Calculated properties

compound	case	theory	remark	initial-state gallium 1s core-electron binding energy minus its mean value in the film without defects [eV]	Ga 1s binding energy shift in the initial-state approximation, relative to the same atom without the defect [eV]
amorphous Ga-Zn oxide (Ga:Zn = 5:1)	Ga atom (bonded to 4 O; 3.66 Å from the defect) at an O vacancy holding one H (charge +1; as H on metal; the missing O was bonded to 3 Ga; nearest metals Ga at 1.8 Å, Ga at 2.1 Å, Ga at 2.9 Å, Ga at 3.1 Å and Ga at 3.7 Å)	DFT (r2SCAN)	not checked against measurements; a learned potential made the glass; includes a lasting rearrangement of the glass; without the cell's charged background, about 0.2 eV higher per unit of positive charge; with the core hole its sign may differ	-0.12	-0.15
Ga-Zn-O in the amorphous phase (Ga:Zn at. ratio 2:1)	Ga atom (bonded to 4 O; 3.21 Å from the defect) at an O vacancy holding two H (charge 0; as two H on metals; the missing O was bonded to 2 Ga and 1 Zn; nearest metals Ga at 1.7 Å, Ga at 1.9 Å, Zn at 2.0 Å, Zn at 3.0 Å and Ga at 3.1 Å)	DFT (r2SCAN)	not checked against measurements; a learned potential made the glass; with the core hole its sign may differ	0.25	0.03
amorphous form of Ga2O3	Ga atom (bonded to 5 O; 3.91 Å from the defect) (the higher in shift of 2 such) at an O vacancy holding one H (charge +1; as H on metal; the missing O was bonded to 3 Ga; nearest metals Ga at 1.7 Å, Ga at 1.9 Å, Ga at 2.8 Å, Ga at 2.9 Å and Ga at 3.2 Å)	DFT (r2SCAN)	not checked against measurements; a learned potential made the glass; without the cell's charged background, about 0.2 eV higher per unit of positive charge; with the core hole its sign may differ	0.14	0.06